Computed values

Within r2SCAN, TiN in Fm-3m, No. 225 (constant hydrostatic P = −2 GPa, tension ∥ [111], other σij relaxed, σ and ε referenced to the state under P alone) (remark: past the first instability in r2SCAN) is found to have a lowest phonon frequency at 15% tensile strain (small-supercell wavevectors, translational modes excluded, negative if imaginary) of -1.22 THz, a lowest phonon frequency at 22.5% tensile strain (small-supercell wavevectors, translational modes excluded, negative if imaginary) of -5.20 THz and a lowest phonon frequency at 35% tensile strain (small-supercell wavevectors, translational modes excluded, negative if imaginary) of -13.06 THz. MoSi2 in I4/mmm (C11b structure, under a constant hydrostatic tension of 2 GPa, in tension along [001], other stresses relaxed, stress and strain counted from the hydrostatic state) was studied in r2SCAN (remark: past the first instability in r2SCAN), where its lowest phonon frequency at 10% tensile strain (small-supercell wavevectors, translational modes excluded, negative if imaginary) equals -0.83 THz and its lowest phonon frequency at 15% tensile strain (small-supercell wavevectors, translational modes excluded, negative if imaginary) equals -4.04 THz. Within r2SCAN, Al in Fm-3m, No. 225 (constant hydrostatic P = 4 GPa, tension ∥ [111], other σij relaxed, σ and ε referenced to the state under P alone) (remark: past the first instability in r2SCAN) is found to have a lowest phonon frequency at 17.5% tensile strain (small-supercell wavevectors, translational modes excluded, negative if imaginary) of -0.69 THz and a lowest phonon frequency at 20% tensile strain (small-supercell wavevectors, translational modes excluded, negative if imaginary) of -1.87 THz. Within r2SCAN, TaN in P-6m2 (WC-type structure, under a constant hydrostatic pressure of 8 GPa, in tension along [2-1-10], other stresses relaxed, stress and strain counted from the hydrostatic state) is found to have a lowest phonon frequency at 20% tensile strain (small-supercell wavevectors, translational modes excluded, negative if imaginary) of 2.01 THz. Within r2SCAN, InP in F-43m, No. 216 (tensile axis ∥ [111], all other σij = 0) is found to have a lowest phonon frequency at 15% tensile strain (small-supercell wavevectors, translational modes excluded, negative if imaginary) of 1.54 THz. CoSi2 in Fm-3m (fluorite-type structure, in uniaxial strain normal to (111), lateral lattice held) was studied in r2SCAN (remark: past the first instability in r2SCAN), where its lowest phonon frequency at 27% tensile strain (small-supercell wavevectors, translational modes excluded, negative if imaginary) equals -2.26 THz and its lowest phonon frequency at 30% tensile strain (small-supercell wavevectors, translational modes excluded, negative if imaginary) equals -3.32 THz. Within r2SCAN, Ir in Fm-3m, No. 225 (constant hydrostatic P = −2 GPa, tension ∥ [111], other σij relaxed, σ and ε referenced to the state under P alone) (remark: past the first instability in r2SCAN) is found to have a lowest phonon frequency at 7.5% tensile strain (small-supercell wavevectors, translational modes excluded, negative if imaginary) of -0.45 THz and a lowest phonon frequency at 12.5% tensile strain (small-supercell wavevectors, translational modes excluded, negative if imaginary) of -2.62 THz.